Computed values

At the DFT-PBE level, Ge₂SiSn in Pmm2 (pressure: 3 GPa) shows an average volume per atom of 24.6 Å^3/atom. At the MACE-MPA-0 (machine-learned potential) level, C₅Si₃Ta₂ in R3m shows a formation energy from the elements of 0.19 eV per atom. According to MEAM (force field), alpha-Ti in P6₃/mmc (+2.4% biaxial strain in (0001), no Poisson relaxation) has a strain energy per atom of 14.79 meV atom⁻¹ and a mean in-plane normal stress in the tension-positive convention of 5.290 GPa. At the PET-OMat-S (machine-learned potential) level, L12 AuCu₃ (-1.6% equibiaxial strain in (001)) shows a strain energy per atom of 2.889 meV atom⁻¹ and a mean in-plane normal stress in the tension-positive convention of -2.271 GPa.